Computed values

detailed balance with unit sticking on rev-vdW-DF2 run on CH3CH(CH3)NH2 adsorbed on Al/Cu-terminated θ-CuAl2(101) (remark: this method missed its lab check on binding energies) finished: log10 of the desorption rate constant in s⁻¹ at 200 °C = 5.3, log10 of the desorption rate constant in s⁻¹ at 300 °C = 7.3, log10 of the desorption rate constant in s⁻¹ at 400 °C = 8.6
detailed balance with unit sticking on RPBE//rev-vdW-DF2 run on Ir(100) with adsorbed N2H4 (remark: the same calculation in rev-vdW-DF2 missed its lab check on binding energies) finished: log10 of the desorption rate constant in s⁻¹ at 200 °C = 7.3, log10 of the desorption rate constant in s⁻¹ at 300 °C = 9.0, log10 of the desorption rate constant in s⁻¹ at 400 °C = 10.2